{"compound": "the reaction H2O* + O* → 2 OH* on Mo(110) precovered with 10.7 O per nm²", "system": "1.12 nm² cell", "method": "r2SCAN+rVV10//rev-vdW-DF2", "remark": "not checked against measurements; the layer rearranges into a lower form than its reference; the layer has a lower arrangement that the search missed", "reaction energy E_rxn, non-interacting separate adsorbates [eV]": -0.53}
{"compound": "RuO(C6H6)* dissociation to Ru(C6H6)* + O* at the (10-11) surface of ruthenium", "method": "optB88-vdW//rev-vdW-DF2", "remark": "this method puts whole depositions too far uphill", "reaction energy E_rxn, non-interacting separate adsorbates [eV]": -0.16}